With DFT-r2SCAN, we obtain for V2CSb (space group P63/mmc) a volume of 13.5 Å3/atom.